First-principles data

- β-Si3N4(0001) with 6.0 OH and 6.0 NH per nm², carrying the product of Ru(chd)(CO)3 → Ru(chd)(CO)2* + CO, reaction Ru(chd)(CO)2* + H2 → Ru(chd)(CO)2(H2) (which leaves the surface), 1.50 nm² surface unit cell: r2SCAN+rVV10 (remark: the reference surface relaxed to a lower form; the slab has a lower form) Ru–H separation at the saddle point for the bond that forms 2.35 angstrom, Ru–O separation at the saddle point for the bond that breaks 3.07 angstrom, lower bound on the saddle-point imaginary frequency 100 cm⁻¹, ZPE contribution to the energy of the transition state measured from the separated reactants 0.06 eV
- clean CoSi2(111) surface with Si-Co-Si trilayer termination, reaction [C6H6N]* + Ru(tmm)(CO)3 → [C6H6N]Ru(tmm)(CO)2* + CO (Ru(tmm)(CO)3 = tricarbonyl(trimethylenemethane)ruthenium) at a full inhibitor layer of aniline (bound by aniline → C6H6N* + H*; 3.6 per nm²), less one molecule per cell,, 1.10 nm² surface unit cell: rev-vdW-DF2//r2SCAN+rVV10 (remark: not checked against measurements) reaction energy from the separated reactants to the adsorbed products -0.07 eV, ΔE_rxn (separated reactants → separated products) 1.43 eV
- Si0.5Ge0.5(100)-2×1 surface with one hydrogen atom bonded to each end of every dimer, reaction Ge-H* + MoO2Cl2 → Ge-MoO2Cl* + HCl, supercell area 1.22 nm², p_gas = 10 Pa: transition-state theory on r2SCAN+rVV10 (remark: this method missed its lab check on sticking probabilities; one random arrangement of the alloy; with estimated vibrations) log10 of the frequency factor for reaction of the adsorbed molecule in s⁻¹ at 250 °C 12.8, log10 of the rate constant from the adsorbed state in s⁻¹ at 250 °C 2.4
- non-crystalline HfO2 with 6.7 surface OH groups per square nanometer, reaction Mo(cht)(CO)3 → Mo(cht)(CO)2* + CO (Mo(cht)(CO)3 = tricarbonyl(cycloheptatriene)molybdenum), supercell area 1.19 nm², p_gas = 10 Pa: transition-state theory on r2SCAN+rVV10 (remark: not checked against measurements; one patch of a glass that a learned potential made) k_B T² d ln k_des/dT for the gaseous product at 250 °C 0.16 eV, log₁₀ of the Arrhenius prefactor for desorption of the gaseous reaction product, in s⁻¹, at 250 °C 13.9, log10 k in s⁻¹ for the product desorption step at 250 °C 12.4